Computed values

crystal & symmetry & functional & net spin moment [μB/atom] \\
\hline
Co3Sn5Sb & P2/m, monoclinic & r2SCAN meta-GGA & 0.00 \\
ScCrNi4 & F-43m, cubic & r2SCAN meta-GGA & 0.95 \\
GaUCl6 & C2/m, monoclinic & r2SCAN+rVV10 & 0.00 \\
Sc3Zr3MnSb2 & P-62m & r2SCAN meta-GGA & 0.14 \\